Simulation summary

monolayer of MoS2, with one top S in 16 missing, recoil ejection of S from the surface, kick along the outward normal to the S atom, which has 3 S-Mo bonds to the surface and is outermost, 1.40 nm² cell at 0 K, one trajectory after a recoil of 6.603 eV
functional: r2SCAN molecular dynamics
atomic-sphere-projected spin magnetic moment of the sulfur at 8.73 fs into the trajectory: 0.00 Bohr magnetons
atomic-sphere-projected spin magnetic moment of the sulfur at 19.5 fs into the trajectory: 0.00 Bohr magnetons
atomic-sphere-projected spin magnetic moment of the sulfur at 34.84 fs into the trajectory: 0.00 Bohr magnetons
atomic-sphere-projected spin magnetic moment of the sulfur at 54.41 fs into the trajectory: 1.00 Bohr magnetons
atomic-sphere-projected spin magnetic moment of the sulfur at 84.14 fs into the trajectory: 1.08 Bohr magnetons